ωB97M-V/SMD//B3LYP-D4 run on hydrolytic Si–O cleavage facilitated by aqueous H₂PO₄⁻ in a Si(OH)F₂-OSiH₃ cluster representing SiO₂, with 3 extra explicit water molecules and 1 M etchant, via an associative route (remark: this method missed its lab check) finished: Gibbs energy change ΔG for forming the prereaction complex from the separated reactants at 25 °C = 5.8 kJ/mol, Gibbs free energy of the first transition state (Si-O bond formation) relative to the separated reactants at 25 °C = 24.8 kJ/mol, Gibbs free energy at 25 °C of adduct intermediate Int1 referenced to the infinitely separated reactants = 14.9 kJ/mol, ΔG(separated reactants → TS2) at 25 °C (H transfer) = 15.3 kJ/mol, relative Gibbs energy of the adduct INT2 (25 °C, separated reactants as zero) = 7.6 kJ/mol, ΔG(separated reactants → adduct IM3) at 25 °C = 31.8 kJ/mol
ωB97M-V/SMD//B3LYP-D4 run on the aqueous cleavage of the Si-O bond of Si(CH3)(OH)2-OSiH3 (a cluster model of a low-k organosilicate) by HCl, 3 further explicit waters, etchant at 1 mol/L, its parts already together, associative path (remark: this method missed its lab check) finished: Gibbs energy change ΔG for forming the prereaction complex from the separated reactants at 25 °C = 10.1 kJ/mol, ΔG‡(TS1) relative to separated reactants (Si–Cl formation + 2 H transfers, 25 °C) = 83.5 kJ/mol, G_rel of the intermediate (adduct, 25 °C, separated reactants as reference) = 82.6 kJ/mol, Gibbs free energy of the product complex relative to the separated reactants at 25 °C = 51.9 kJ/mol
PBE0-D3(BJ)/SMD//B3LYP-D4 run on wet-etch step in which H₃PO₄ in water breaks the In-As bond of the InAs cluster model InCl₂(H₂O)-AsH₂, 1 M etchant, 3 more waters treated explicitly, bond from the metal to the incoming group forms first (remark: this method missed its lab check; includes the metal's uptake of water; the metal may hold too few waters) finished: Gibbs energy change ΔG for forming the prereaction complex from the separated reactants at 25 °C = 7.3 kJ/mol, Gibbs free energy of the first transition state (In-O bond formation) relative to the separated reactants at 25 °C = 24.8 kJ/mol, Gibbs free energy of the first intermediate (bond intact, new non-water ligand on the metal) relative to the separated reactants at 25 °C = -10.9 kJ/mol, ΔG(separated reactants → TS2) at 25 °C (H transfer) = 46.8 kJ/mol, free energy of intermediate 2, with the bond unbroken and a new non-aqua ligand on the metal centre, relative to the isolated reactants at 25 °C = 15.9 kJ/mol, relative Gibbs energy of TS3 (In-As scission, 25 °C, separated reactants = 0) = 37.8 kJ/mol
ωB97M-V/C-PCM//B3LYP-D4 run on Si–N bond cleavage by OH⁻ at Si(NH₂)₂-NH in the Si(NH₂)₂NH(SiH₂NH)₂ ring (silicon nitride cluster model) in aqueous solution, with 3 extra explicit water molecules and 1 M etchant, via an associative route (remark: this method missed its lab check) finished: Gibbs energy change ΔG for forming the prereaction complex from the separated reactants at 25 °C = 35.9 kJ/mol, Gibbs free energy of the first transition state (Si-O bond formation) relative to the separated reactants at 25 °C = 63.1 kJ/mol, Gibbs free energy at 25 °C of adduct intermediate Int1 referenced to the infinitely separated reactants = 38.1 kJ/mol, ΔG(separated reactants → TS2) at 25 °C (H transfer) = 53.2 kJ/mol, relative Gibbs energy of the adduct INT2 (25 °C, separated reactants as zero) = 20.6 kJ/mol, ΔG(separated reactants → adduct IM3) at 25 °C = 82.2 kJ/mol